Computed values

With PBE+D3(BJ), we obtain for ZrCl₄ in P2/c a mean nearest-neighbor distance dNN(Cl) of 2.409 Å.